K2InBiI4Br2 (space group P1) by HSE06 -> formation energy -1.12 eV/atom
Pt2Au (space group I4/mmm) by r2SCAN -> density 20.33 g cm⁻³, average nearest-neighbour interatomic distance 2.786 angstrom, unit cell dimension a 2.807 angstrom, unit-cell edge length c 12.18 angstrom, average distance from the Pt site to its 12 nearest neighbors 2.818 angstrom
orthorhombic Rh3NiGa2 (space group Cmmm, No. 65) by LDA -> N(E) within ~0.2 eV of EF 1.001 states/eV per atom, near-EF spin polarization -19.33 %, highest spin moment of any atom 0.358 μ_B
tetragonal Ta2Si (space group I4/mcm, No. 140), -3% biaxial strain parallel to (001) by PET-OMAD-S (machine-learned potential) -> average volume per atom 15.4 Å³/atom
cubic HfPdZn2 (space group F-43m, No. 216) by TM -> N(E) within ~0.2 eV of EF 0.391 states/eV per atom, mean magnitude of the group velocity on the Fermi surface 4.750 10⁵ m/s
tetragonal FePtNi (space group I4mm, No. 107), +1.6% biaxial strain parallel to (110) by PET-OMat-S (machine-learned potential) -> strain energy Es 4.377 meV per atom, half-trace of the in-plane stress tensor (compression negative) 3.274 GPa
orthorhombic ordered Ga0.5Al0.5N (space group Pmm2, No. 25) by r2SCAN (remark: without LO-TO splitting) -> highest-frequency Γ mode without LO–TO splitting 793 cm-1
zinc blende CdS (space group F-43m, No. 216), ε_biax = +1% in the (110) plane, all other strains zero by PBEsol -> strain energy Es 1.634 meV per atom, half-trace of the in-plane stress tensor (compression negative) 1.332 GPa